Within DD-RSH-CAM, with the vacuum from r2SCAN+rVV10, zinc-blende aluminum antimonide(110) surface is found to have an IP (DD-RSH-CAM) of 5.22 eV and an electron affinity χ calculated with DD-RSH-CAM of 3.42 eV. Experiment gives it an ionisation energy of 5.15 eV (single crystal, (110) face, photoelectric threshold) and an electron affinity of 3.6 eV (single crystal, (110) face, 300 K).

The (010) surface of HfSnO4 in Pmn21 was studied in DD-RSH-CAM, with the vacuum from r2SCAN+rVV10, where its IP (DD-RSH-CAM) equals 10.16 eV and its electron affinity χ calculated with DD-RSH-CAM equals 4.74 eV.

The (010) surface of Tl2Zn3S4 in C222 was studied in DD-RSH-CAM, with the vacuum from r2SCAN, where its IP (DD-RSH-CAM) equals 4.70 eV and its electron affinity χ calculated with DD-RSH-CAM equals 1.93 eV.

Within DD-RSH-CAM, with the vacuum from r2SCAN+rVV10, the (110) surface of ZrPtGe in F-43m is found to have an IP (DD-RSH-CAM) of 4.44 eV and an electron affinity χ calculated with DD-RSH-CAM of 3.05 eV.